gadolinium silver selenide GdAgSe$_2$ in I4$_1$md
functional: DFT (PBEsol)
unit-cell edge length a: 5.627 Å
cell parameter along the c axis: 12.18 Å
mass density: 7.286 g/cc
mean NN distance: 2.773 Å
minimum first-shell distance around Ag: 2.728 Å
d$_{max}$ from Ag to its first coordination shell: 2.890 Å
measured: GdAgSe2 (tetragonal, AgYbS2 type, I41md): density = 7.03 g/cm³ (X-ray)

Mg2SiO4 in P-3m1, -0.8% biaxial strain in the (0001) plane
functional: HSE06 hybrid DFT
unit-cell edge length a: 5.894 Å
cell parameter along the c axis: 4.789 Å
mass density: 3.243 g/cc
mean NN distance: 1.763 Å
minimum first-shell distance around Si: 1.614 Å
d$_{max}$ from Si to its first coordination shell: 1.651 Å
measured: unstrained Mg2SiO4 (phase not stated): density = 3.21 g/cm³ (orthorhombic)